First-principles data

r2SCAN on r2SCAN+rVV10 geometries predicts that an N atom (bonded to H, and to Al and 2 Ru of the surface) of intact adsorbed NH on clean RuAl(110) (areal coverage of 1.00 per square nanometer) has a Bader charge of N (ground state) of -1.42 e, a Bader charge of N (with the core hole, counting its charge) of -1.34 e and an adsorbate's gain of Bader electrons with the core hole (which overstates the charge transfer) of 0.72.

LAK on r2SCAN geometries predicts that an O atom (bonded to 1 Ga and 2 Zn at 1.79 to 1.93 Å) in amorphous Ga-Zn oxide (Ga:Zn = 1:5) (defect-free, quenched sample 2) (remark: such values missed their lab check; a learned potential made the glass) has a quadrupole coupling C_Q of ¹⁷O of -3.41 MHz.

PBEsol on HSE06 geometries gives Sn on Si's site next to interstitial F in α-quartz SiO2 (space group P3221) (charge 0, spin 1/2, about C1 symmetry, nucleus: Si with 4 O at 1.60 to 1.62 Å, 3.81 Å from the atom with the most spin) (remark: HSE06, which gave the structure, may spread the hole too far) a net spin on the atom (in its Voronoi cell) of 0.000 electrons.

transition-state theory on HSE06-D3(BJ)//r2SCAN+rVV10 gives tetrakis(tert-butoxo)hafnium adsorbed on a full inhibitor layer of acetic acid (bound by AcOH + NH2* → C2H3O2* + NH3; 4.3 per nm²) on amorphous Si₃N₄ with surface densities of 4.3 NH₂ and 4.3 NH per nm² (lateral cell area 1.16 nm², under 10 Pa of gas) (remark: not checked against measurements; crowded by its periodic images; one patch of a glass that a learned potential made; the slab has a lower form; with estimated vibrations) a log10 of the equilibrium fractional coverage by the intact molecule, ignoring reactions (250 °C) of -8.7.

rev-vdW-DF2 gives pyrrole adsorbed on W(110), with half a layer of O in threefold hollows (2×1) (molecularly adsorbed at 0.88 per nm²) (remark: not checked against measurements) an adsorption energy (negative if bound) of -0.81 eV.

r2SCAN+rVV10 gives the reaction O-H* + InMe3 → O-InMe2* + CH4 (first ligand exchange) on hydroxylated monoclinic HfO2(001), with 7.6 bridging OH per nm² (calculated in a cell of 1.06 square nanometers) a highest occupied level of the slab (before the step, relative to vacuum) of -7.11 eV, a lowest unoccupied level of the slab (before the step, relative to vacuum) of -2.31 eV and a change in the cell's outward dipole (at the transition state, from the surface before the step) of 0.05 e Å.

r2SCAN+rVV10 gives wurtzite AlN alloyed with Gd at 25% of the cation sites (cell and ions relaxed to zero stress, one Al₃₆Gd₁₂N₄₈ SQS cell, single ferroelectric domain) (remark: this method missed its lab check) a piezoelectric constant d33 of 10.2 pm/V, a piezoelectric constant d31 of -4.7 pm/V, a piezoelectric constant d15 of -5.5 pm/V and a piezoelectric constant d33,f of a clamped film (along c) of 6.25 pm/V.

r2SCAN-D4//ωB97X-D3(BJ) predicts that the gas-phase dissociative ionization e⁻ + RhF(OH) → Rh(OH)⁺ + F + 2 e⁻ (remark: not checked against measurements; a ground state's spin is unsure) has a thermochemical threshold energy at 0 K of 12.77 eV.

r2SCAN+rVV10 gives WCl₅ adsorbed on clean cubic TaN(100) (distorted) (molecularly adsorbed at 0.65 per nm²) (remark: this method missed its lab check; the program warned about an electronic state; the thin slab distorts; the surface is metastable, as it has a lower form) an adsorption energy (negative if bound) of -7.23 eV.

DFT (r2SCAN) predicts that an O vacancy (charge +1; the missing O was bonded to 1 Ga and 3 Zn; nearest metals Ga at 1.8 Å, Zn at 1.9 Å, Zn at 2.4 Å, Zn at 2.4 Å and Zn at 3.3 Å) in amorphous InGaZnO_x (In/Ga/Zn molar ratio 2/1/3) (remark: not checked against measurements; a learned potential made the glass; it may ionize in a larger cell; this form is never the stable one in HSE06) has a standard deviation of the whole ESR pattern from In, Ga and H hyperfine splittings of 38.9 mT, a standard deviation of the whole ESR pattern from In, Ga and H hyperfine splittings (without the nucleus that adds most) of 15.3 mT and a participation ratio of the spin (as a share of a cell of about 160 atoms) of 0.067.

r2SCAN+rVV10 predicts that polar orthorhombic (Pca21) Hf0.5Zr0.5O2 with Gd on 12.5% of the cation sites and compensating vacancies on 3.12% of the O sites ((001) film at -2% biaxial strain, one quasi-random Hf14Zr14Gd4O62 cell, single domain, axis 1 the long one and 3 along the polarization as counted from fluorite) (remark: not checked against measurements) has a piezoelectric constant e33 of -0.46 C/m², a piezoelectric constant e31 of 0.14 C/m², a piezoelectric constant e32 of -1.41 C/m², a piezoelectric constant e15 of 0.35 C/m² and a piezoelectric constant e24 of 0.85 C/m².

hybrid DFT (HSE06) gives the point defect Te_O in monoclinic zirconium(IV) oxide (O site with 3 Zr ligands, mean bond length 2.09 Å, net spin moment 1 μB when the charge is +1 and 0 μB when it is 0) (remark: it has rearranged away from the named sites; one charge is never the lowest (negative U); the host also self-traps holes; from an extrapolated curve; such barriers missed their lab check, and real ones can be far lower) a classical capture barrier from the configuration-coordinate curves (hole capture at charge 0) of 1.10 eV.

r2SCAN+rVV10 gives C on Se's site in free-standing monolayer WSSe (Janus 2H) (remark: such values missed their lab check) a transition level above valence band (0/-1) of 1.17 eV, a transition level below conduction band (0/-1) of 0.68 eV, a transition level relative to the vacuum level (0/-1) of -4.50 eV, a transition level above valence band (-1/-2) of 2.44 eV, a transition level below conduction band (-1/-2) of -0.59 eV and a transition level relative to the vacuum level (-1/-2) of -3.23 eV.

DD-RSH-CAM predicts that the point defect C_O in B-ditantalum pentoxide (site 8f (2 × Ta, mean bond length 1.92 Å)) (remark: an unsure finite-size correction) has a transition level above valence band (+6/+4) of 3.58 eV and a transition level below conduction band (+6/+4) of 2.07 eV.

HSE06 on r2SCAN geometries predicts that an O atom (bonded to 2 In and 2 Ga; 3.80 Å from the defect) at an O vacancy holding two H (charge +2; as one H on metal and a hydroxyl; the missing O was bonded to 1 In and 3 Zn; nearest metals In at 2.0 Å, Zn at 2.1 Å, Zn at 2.3 Å, Zn at 2.8 Å and Zn at 3.1 Å) in amorphous InGaZnO_x (In/Ga/Zn molar ratio 3/1/1) (remark: such values missed their lab check; a learned potential made the glass) has a quadrupole coupling C_Q of ¹⁷O of 3.95 MHz.

rev-vdW-DF2//r2SCAN+rVV10 predicts that the reaction SiH2I2(g) → SiH2I* + I* (dissociative adsorption; the two halves go to neighbouring atoms of two dimers in one row) at whichever two nearby dimer atoms give the lowest path (bare Si and bare Si) on clean Si(001) 2×1 (cell cross-section 2.36 nm² parallel to the surface) (remark: r2SCAN+rVV10 missed its lab check on barriers; a lower path may exist; a state with two lone dangling bonds may have a lower, spin-polarized form) has an activation barrier (from the adsorbed state) of 0.16 eV, a transition-state energy (relative to the separated reactants) of -0.60 eV, a reverse barrier of 1.96 eV and an overall barrier (largest rise from any state to a later one) of 0.16 eV.